1. Mg₆Ca₂BaSb₆ in #162: r2SCAN mean electron effective mass 0.32 m_e
2. KZn2AlS4 in I-42m: EV93 mean electron effective mass 0.25 m_e
3. AuRbSe₂O₈ in #2: r2SCAN (remark: doubtful) mean electron effective mass 3.48 m_e
4. ordered Mg₀.₅Zn₀.₅S₀.₆₂₅Se₀.₃₇₅ in #156: PBEsol mean electron effective mass 0.19 m_e
5. NaHfZrN3 in C2/m: SOGGA (remark: doubtful) mean electron effective mass 0.72 m_e
6. ordered Mg₀.₅Zn₀.₅Zr₀.₅Ti₀.₅N₂ in #10: TASK (remark: doubtful) mean electron effective mass 0.54 m_e
7. MnGa2S3O in P1: r2SCAN mean electron effective mass 0.25 m_e
8. Au₂CsCl₂I in #11: HSE06 mean electron effective mass 0.52 m_e
9. AlGa2P3Ge3S3 in P31m: r2SCAN+D3(BJ) mean electron effective mass 0.48 m_e
10. ordered MgS₀.₆Se₀.₂Te₀.₂ in #44: PBEsol mean electron effective mass 0.24 m_e
11. ordered AlP₀.₂₅As₀.₇₅ in #160: r2SCAN mean electron effective mass 0.32 m_e
12. ordered Bi₂AsTe₀.₅Se₁.₅ in #8: HISS (remark: doubtful) mean electron effective mass 0.23 m_e
13. CaLi2S2 in P-3m1: r2SCAN+D3(BJ) mean electron effective mass 0.69 m_e
14. ordered PtGeTe₀.₂₅S₀.₇₅ in #146: r2SCAN+SOC mean electron effective mass 0.44 m_e
15. ordered LiSrP₀.₅As₀.₅ in #187: HLE16 mean electron effective mass 0.50 m_e
16. In3AlAs3Sb in Pm: HSE06 mean electron effective mass 0.04 m_e
17. CaSrNBr in #186: LDA (remark: doubtful) mean electron effective mass 0.71 m_e
18. SnInBaH in #156: mTASK mean electron effective mass 0.05 m_e
19. PbCd3S4 in Cm: LDA mean electron effective mass 0.36 m_e
20. ScFr₃F₆ in #87: r2SCAN+D3(BJ) mean electron effective mass 0.40 m_e
21. MoMgSrRaO₆ in #216: r2SCAN+D3(BJ) mean electron effective mass 1.11 m_e
22. Ge₃Si₆C in #8: HSE06 mean electron effective mass 0.28 m_e
23. Al2NP in Pmn21: r2SCAN (remark: doubtful) mean electron effective mass 0.36 m_e
24. IrRbS₂ in #166: TASK mean electron effective mass 0.48 m_e
25. ordered RbLiSe₀.₅Te₀.₅ in #99: r2SCAN mean electron effective mass 0.28 m_e
26. ordered Sc₀.₂₅In₀.₂₅Al₀.₅N in #115: HSE06 mean electron effective mass 0.28 m_e
27. GaAg₂BSe₂S₂ in #5: HSE06 mean electron effective mass 0.18 m_e
28. Sr₃NF₃ in #221: TASK mean electron effective mass 0.59 m_e
29. ordered Rb₀.₂₅K₀.₂₅Na₀.₅Mg₀.₂₅Zn₀.₇₅P in #8: r2SCAN+D4 mean electron effective mass 0.18 m_e
30. RbLi2Bi in Fm-3m: r2SCAN+D3(BJ) mean electron effective mass 0.11 m_e
31. ordered Ga₂Si₀.₅Ge₀.₅Te in #82: GLLB-SC (remark: doubtful) mean electron effective mass 0.15 m_e
32. Mg2BiSbO6 in R-3: HISS (remark: doubtful) mean electron effective mass 0.91 m_e